{"formula": "GaGeO3", "sg": "P-31m", "case": "600 K", "xc": "DFT (r2SCAN)", "frequency at which the normalised accumulated lattice thermal conductivity for 100 nm crystallites reaches 50% [cm-1]": 91, "frequency at which the normalised accumulated lattice thermal conductivity for 100 nm crystallites reaches 90% [cm-1]": 215}
{"formula": "Cd4Al6O12Te", "sg": "I-43m", "case": "300 K", "xc": "DFT (r2SCAN)", "frequency at which the normalised accumulated lattice thermal conductivity for 100 nm crystallites reaches 50% [cm-1]": 64, "frequency at which the normalised accumulated lattice thermal conductivity for 100 nm crystallites reaches 90% [cm-1]": 326}
{"formula": "HgGa4P4Se", "sg": "R3m", "xc": "DFT (r2SCAN)", "frequency of the strongest IR mode [cm-1]": 347, "IR intensity of the most intense mode [km/mol]": 970, "ΣI_IR [km/mol]": 3022, "maximum polar LO phonon wavenumber [cm-1]": 386}
{"formula": "TlSmP2Se6", "sg": "P2_1", "xc": "r2SCAN and r2SCAN+rVV10", "remark": "signs depend on the cell's orientation", "electronic EO coefficient r22^el [pm/V]": -2.81, "electronic EO coefficient r61^el [pm/V]": -0.29, "electronic EO coefficient r12^el [pm/V]": -0.29, "electronic EO coefficient r63^el [pm/V]": 0.16, "electronic EO coefficient r43^el [pm/V]": -0.62, "electronic EO coefficient r41^el [pm/V]": 0.16}
{"formula": "CdZn4Se5", "sg": "I-4m2", "case": "at 300 K", "xc": "DFT (r2SCAN)", "intragranular κ_lat along the a axis (grain size 100 nm) [W/m-K]": 4.8, "κL ∥ b (within one 100 nm grain) [W/m-K]": 4.8, "phonon thermal conductivity in the c direction inside one 100 nm grain [W/m-K]": 2.1}
{"formula": "La4O4Se2S", "sg": "Amm2", "xc": "DFT (r2SCAN)", "remark": "signs depend on the cell's orientation", "piezoelectric stress coefficient e15 [C/m²]": 1.11, "piezoelectric stress coefficient e24 [C/m²]": -0.05, "piezoelectric stress coefficient e31 [C/m²]": 0.20, "piezoelectric stress coefficient e32 [C/m²]": -0.08, "piezoelectric stress coefficient e33 [C/m²]": 0.07}
{"formula": "B20 MnGe", "xc": "DFT (r2SCAN)", "vibrational free energy F_vib at T = 50 K [meV per atom]": 30, "vibrational free energy F_vib at T = 100 K [meV per atom]": 27, "vibrational free energy F_vib at T = 200 K [meV per atom]": 9, "vibrational free energy F_vib at T = 298 K [meV per atom]": -20, "vibrational free energy F_vib at T = 600 K [meV per atom]": -153, "vibrational free energy F_vib at T = 1000 K [meV per atom]": -388}
{"formula": "TbCoO3", "sg": "Pnma", "case": "300 K", "xc": "r2SCAN+U", "median phonon MFP for thermal transport [nm]": 75, "median vg (heat carriers) [km s⁻¹]": 3.2, "median heat-carrier lifetime [ps]": 21}
{"formula": "BaZrTeO6", "sg": "P-31c", "case": "electron transport", "xc": "HSE06 + spin-orbit coupling", "Seebeck coefficient at 600 K and a carrier concentration of 1e+18 cm⁻³ [uV/K]": -595, "Seebeck coefficient at 600 K and a carrier concentration of 1e+19 cm⁻³ [uV/K]": -398, "Seebeck coefficient at 600 K and a carrier concentration of 1e+20 cm⁻³ [uV/K]": -213, "Seebeck coefficient at 600 K and a carrier concentration of 1e+21 cm⁻³ [uV/K]": -64}
{"formula": "AuGe2S2", "sg": "C2/m", "xc": "r2SCAN + spin-orbit coupling", "remark": "The undoped crystal's own electrons and holes change the coefficient by 10 μV/K or more up to 10²¹ per cm³ at 300 K, up to 10²¹ at 600 K and up to 10²¹ at 900 K, and the second set's often at heavier doping and lower temperature too. Those values hang on the overlap, and on giving electrons and holes the same relaxation time. r2SCAN can close a real gap. HSE06 gives these bands no gap", "intrinsic thermopower at 300 K with a scattering rate proportional to the density of states [uV/K]": -18, "intrinsic thermopower at 600 K with a scattering rate proportional to the density of states [uV/K]": -54, "intrinsic thermopower at 900 K with a scattering rate proportional to the density of states [uV/K]": -54}
{"formula": "ZnIn2SnSb4", "sg": "I-42m", "case": "600 K", "xc": "r2SCAN+rVV10", "κph ∥ a [W/m-K]": 4.7, "κL along b [W/m-K]": 4.7, "κph ∥ c [W/m-K]": 4.5}
{"formula": "Sr2RuH6", "sg": "Fm-3m", "xc": "DFT (r2SCAN)", "energy above hull (E_hull) [meV per atom]": 0.0, "crystal binding energy relative to isolated atoms [eV/atom]": 3.36, "ρ [g/cm^3]": 4.29, "measured": "density 4.25 g/cm³ (fluorite-type metal lattice)"}
{"formula": "La3Rh2In3", "sg": "C2/m", "xc": "DFT (r2SCAN)", "room-temperature resistivity [μΩ·cm]": 69}
{"formula": "AgGeF6", "sg": "P-1", "xc": "DFT (r2SCAN)", "remark": "without LO-TO splitting", "top zone-centre optical mode [cm-1]": 662}
{"formula": "MgTiRhAl", "sg": "F-43m", "xc": "r2SCAN + spin-orbit coupling", "remark": "The undoped crystal's own electrons and holes change the coefficient by 10 μV/K or more up to 10¹⁸ per cm³ at 600 K and up to 10¹⁹ at 900 K, and the second set's often at heavier doping and lower temperature too. Those values hang on the gap, and on giving electrons and holes the same relaxation time. HSE06 gives these bands a gap of 1.11 eV", "intrinsic Seebeck coefficient at 600 K [uV/K]": 72, "intrinsic Seebeck coefficient at 900 K [uV/K]": 72}
{"formula": "YCuMgSe3", "sg": "P2_1/m", "case": "300 K", "xc": "DFT (r2SCAN)", "lattice contribution to the thermal conductivity [W/m-K]": 1.7, "lattice thermal conductivity without isotope scattering [W/m-K]": 1.7, "κ_lat (grain size 100 nm) [W/m-K]": 1.3, "thermal diffusivity α (lattice only) [mm²/s]": 0.93, "heat capacity at constant volume (Cv) [MJ/(m³ K)]": 1.84, "heat-capacity-weighted anharmonic phonon linewidth as a percentage of frequency": 4.0}
{"formula": "Ca3PtO6", "sg": "R-3", "case": "300 K", "xc": "DFT (r2SCAN)", "median phonon MFP for thermal transport [nm]": 62, "median vg (heat carriers) [km s⁻¹]": 2.8, "median heat-carrier lifetime [ps]": 17}
{"formula": "half-Heusler HfNiSn", "sg": "F-43m", "xc": "hybrid DFT (HSE06)", "ion-clamped dielectric constant": 17.9, "refractive index": 4.23, "refractive index anisotropy (Δn)": 0.000, "reflectance in the transparent region below the gap": 0.381, "electronic polarizability [Å³ per formula unit]": 11.4}
{"formula": "La3YS6", "sg": "R-3", "case": "holes", "xc": "HSE06 + spin-orbit coupling", "Seebeck coefficient at 900 K and a carrier concentration of 1e+18 cm⁻³ [uV/K]": 770, "Seebeck coefficient at 900 K and a carrier concentration of 1e+19 cm⁻³ [uV/K]": 571, "Seebeck coefficient at 900 K and a carrier concentration of 1e+20 cm⁻³ [uV/K]": 374, "Seebeck coefficient at 900 K and a carrier concentration of 1e+21 cm⁻³ [uV/K]": 184}
{"formula": "BaAl4S7", "sg": "Pmn2_1", "xc": "DFT (r2SCAN)", "√⟨u²⟩ per Cartesian component for Ba at 0 K [Å]": 0.052, "√⟨u²⟩ per Cartesian component for Al at 0 K [Å]": 0.052, "√⟨u²⟩ per Cartesian component for S at 0 K [Å]": 0.055}
{"formula": "Fe(BF4)F", "sg": "C2/c", "xc": "r2SCAN+U", "energy above hull (E_hull) [meV per atom]": 5, "ρ [g/cm^3]": 2.93}
{"formula": "AlSiP", "sg": "P3m1", "xc": "HSE06 + spin-orbit coupling", "a-axis electrical conductivity per relaxation time σ/τ of the undoped material at 900 K [×10¹⁸ per Ω m s]": 0.00056, "intrinsic σ/τ along c at 900 K [×10¹⁸ per Ω m s]": 0.00037}
{"formula": "Cu2CdSiSe4", "sg": "Pmn21", "xc": "DFT (r2SCAN)", "bandgap temperature coefficient dE_g/dT at 300 K [meV/K]": -0.24, "zero-point renormalisation (ZPR) of Eg [meV]": -59, "ΔEg at 300 K relative to the static-lattice gap [meV]": -104, "change in band gap from 0 to 300 K [meV]": -45, "directionally averaged high-frequency permittivity": 8.20}
{"formula": "Ba2ZnBi2", "sg": "Ibam", "xc": "r2SCAN+rVV10", "r.m.s. amplitude of vibration of bismuth parallel to the a axis at 298 K [Å]": 0.116, "rms displacement of Bi along the b axis at 298 K [Å]": 0.113, "root mean square atomic displacement (Bi, ∥ c, 298 K) [Å]": 0.109}